[ωB97X-D3(BJ)] gaseous BCl2(NH3)⁺, singlet, cation of: amminedichloroboron: Hirshfeld charge q(B) = 0.26 e, Hirshfeld charge on each Cl atom = 0.07 e, Hirshfeld ligand charge q(NH₃) = 0.60 e
[ωB97X-D3(BJ)] gaseous BCl3, name: boron trichloride: Hirshfeld charge q(B) = 0.16 e, Hirshfeld charge on each Cl atom = -0.05 e
[ωB97X-D3(BJ)] gaseous BF2I⁻, doublet, anion of: difluoroiodoborane: Hirshfeld charge q(B) = -0.05 e, Hirshfeld charge on each F atom = -0.24 e, Hirshfeld charge q(I) = -0.47 e, Hirshfeld spin density on B = 0.68, Hirshfeld spin population ρ_spin of each F = 0.07, Hirshfeld spin density on I = 0.19
[ωB97X-D3(BJ)] gaseous BEtCl⁻, singlet, anion of: chloro(ethyl)boron: Hirshfeld charge q(B) = -0.35 e, Hirshfeld partial charge on the ethyl (Et) ligand = -0.32 e, Hirshfeld charge q(Cl) = -0.32 e
[ωB97X-D3(BJ)] gaseous BH3(OMe2)⁻, doublet, in loosely held pieces, anion of: (dimethyl ether)trihydridoboron (remark: the ion is at best metastable): Hirshfeld charge q(B) = -0.44 e, Hirshfeld spin density on B = 0.77
[ωB97X-D3(BJ)] gaseous BH2Ph, name: phenylborane: Hirshfeld charge q(B) = 0.15 e, partial charge (Hirshfeld) per terminal H on the central B = -0.07 e, Hirshfeld charge on the phenyl ligand = -0.01 e
[ωB97X-D3(BJ)] gaseous BH(OH)⁺, singlet, cation of: hydrido(hydroxo)boron: Hirshfeld charge q(B) = 0.66 e, Hirshfeld charge q of the H atom bonded only to the central B = 0.10 e, hydroxo ligand Hirshfeld charge q(OH) = 0.24 e
[ωB97X-D3(BJ)] gaseous BMe3(NMe3), name: trimethyl(trimethylamine)boron: Hirshfeld charge q(B) = 0.05 e, charge per CH3 ligand (Hirshfeld) = -0.15 e, Hirshfeld charge on the trimethylamine ligand = 0.39 e
[ωB97X-D3(BJ)] gaseous BF3(PMe3), name: trifluoro(trimethylphosphine)boron: Hirshfeld charge q(B) = 0.16 e, Hirshfeld charge on each F atom = -0.22 e, Hirshfeld charge on the trimethylphosphine ligand = 0.50 e
[ωB97X-D3(BJ)] gaseous BH(OMe), name: hydrido(methoxo)boron: Hirshfeld charge q(B) = 0.10 e, Hirshfeld charge q of the H atom bonded only to the central B = -0.05 e, Hirshfeld charge of the OMe group = -0.05 e, Hirshfeld spin density on B = 0.77, Hirshfeld atomic spin population of the lone hydrogen atom on the central boron = 0.09, sum of Hirshfeld atomic spin populations over the methoxo ligand = 0.14
[ωB97X-D3(BJ)] gaseous BH2(SiH3), name: (silyl)borane: Hirshfeld charge q(B) = 0.09 e, partial charge (Hirshfeld) per terminal H on the central B = -0.05 e, Hirshfeld (stockholder) charge q on the silyl ligand = 0.01 e
[ωB97X-D3(BJ)] gaseous BF3(thf)⁺, doublet, in loosely held pieces, cation of: trifluoro(tetrahydrofuran)boron: Hirshfeld charge q(B) = 0.45 e, algebraically smallest Hirshfeld charge of an individual fluorine atom = -0.14 e, maximum F partial atomic charge (Hirshfeld) = -0.11 e, Hirshfeld spin density on B = 0.00, Hirshfeld spin population ρ_spin of each F = 0.00
[ωB97X-D3(BJ)] gaseous BBr3(PMe3)⁺, doublet, cation of: tribromo(trimethylphosphine)boron: Hirshfeld charge q(B) = -0.02 e, algebraically smallest Hirshfeld charge of an individual bromine atom = -0.01 e, maximum Br partial atomic charge (Hirshfeld) = 0.18 e, Hirshfeld charge on the trimethylphosphine ligand = 0.68 e, Hirshfeld spin density on B = 0.02, lowest Hirshfeld spin population among the bromine atoms = 0.00
[ωB97X-D3(BJ)] gaseous BMe(OEt), name: ethoxo(methyl)boron: Hirshfeld charge q(B) = 0.11 e, net Hirshfeld charge on the Me ligand = -0.05 e, partial charge of the coordinated ethoxy group in the Hirshfeld scheme = -0.06 e, Hirshfeld spin density on B = 0.74, Hirshfeld spin population on CH₃ = 0.12, Hirshfeld spin population on the ethoxy ligand = 0.14
[ωB97X-D3(BJ)] gaseous BMe2(NMe2)⁺, doublet, cation of: (dimethylamino)dimethylborane: Hirshfeld charge q(B) = 0.27 e, charge per CH3 ligand (Hirshfeld) = 0.05 e, NMe₂ fragment Hirshfeld charge = 0.62 e, Hirshfeld spin density on B = 0.04, Hirshfeld spin density on each methyl ligand = 0.04, integrated spin density on the dimethylamido moiety (Hirshfeld partitioning) = 0.88
[ωB97X-D3(BJ)] gaseous BHMe2, name: dimethylborane: Hirshfeld charge q(B) = 0.18 e, Hirshfeld charge q of the H atom bonded only to the central B = -0.06 e, charge per CH3 ligand (Hirshfeld) = -0.06 e